Compound	Symmetry	System	Theory	Lowest optical phonon at the zone centre (negative if imaginary) [cm⁻¹]
CdI2-type silicon disulfide	#164	-	PBEsol+D3(BJ)	251.8
Y2ZnNi3	R-3m	-	HISS+SOC	39.41
Ni$_{2}$AgCuIn$_{2}$	#156	-3% biaxial strain in the (11-20) plane, other dimensions held	GGA-PBEsol	86.81
Ca$_{2}$BiBr	#166	+2% uniaxial strain along [0001]	r²SCAN	35.25